Calculated properties

DFT (r2SCAN) run on Th₂YH₆ (space group I4/mmm, no. 139) finished: ρ = 7.92 g/cm³, formation energy ΔEcp relative to the most competing phases = 3 meV per atom, E_coh per atom = 3.98 eV/atom, DOS(EF) = 0.19 per eV per atom